We ran HSE06 on P on Al's site in In3AlP4 (space group P-43m) and found that its (2+/+) charge transition level above the VBM is 1.19 eV, its (2+/+) charge transition level below the CBM is 0.81 eV, its (+/0) charge transition level above the VBM is 1.24 eV and its (+/0) charge transition level below the CBM is 0.77 eV.